Computed values

Crystal, Symmetry, Case, Functional, Remark, Result
HfIrGe, P63mc, "(10-10) surface, 11.0 Å film", r²SCAN+SOC, "doubtful: the cells may differ in a second way, such as a distortion that only some of them made, so their differences needn't come from the stated change", density of states within about 0.2 eV of the Fermi level 0.581 states/eV per atom
AlBiS2, P2/c, "(010) surface, 10.5 Å film", PBEsol, -, density of states within about 0.2 eV of the Fermi level 0.121 states/eV per atom
Sc4Au3Ge, R-3m, -, TASK, -, density of states within about 0.2 eV of the Fermi level 0.417 states/eV per atom
Mg4YPt2, "P42/mnm, tetragonal", "(001)-oriented surface, thickness t = 11.1 Å", r²SCAN+D3(BJ)-ATM, doubtful, density of states within about 0.2 eV of the Fermi level 0.499 states/eV per atom
Nb2Co3Sn, -, "(10-10)-cut slab, film thickness ~9 Å, plane indexed on the ordered lattice, Rh replacing the outermost Co atoms", HSE03+SOC, -, density of states within about 0.2 eV of the Fermi level 0.752 states/eV per atom
Ti5Te, "Cmmm, orthorhombic", "(100)-oriented surface, thickness t = 4.0 Å", MVS, -, density of states within about 0.2 eV of the Fermi level 1.153 states/eV per atom
CoIn2, Fddd, "(010) surface, 7.0 Å film", PBEsol, -, density of states within about 0.2 eV of the Fermi level 0.965 states/eV per atom; spin polarisation near the Fermi level -48.51 %; largest spin moment on one atom 1.245 μB
Sc6IrAs2, "P-62m, hexagonal", "(10-10)-oriented surface, thickness t = 6.3 Å", r²SCAN, -, density of states within about 0.2 eV of the Fermi level 0.924 states/eV per atom